First-principles data

crystal & space group & case & method & remark & shortest interatomic distance d(Sc–N) at the highest stress for pairs that were neighbours before straining [angstrom] & maximum Sc–N bond length at peak stress (bonds as defined in the unstrained crystal) [angstrom] \\
\hline
ScN & Fm-3m & in tension along [111], other stresses relaxed & DFT (r2SCAN) & past the first instability in r2SCAN & 2.56 & 2.56 \\